Computed values

crystal & space group & theory & mean nearest-neighbour (NN) distance of sulfur for a coordination number of 4 [Å] \\
\hline
AgInSTe & I212121 & r²SCAN & 2.551 \\
Ni5SSeSi & Cmcm & r2SCAN+D3(BJ) & 2.183 \\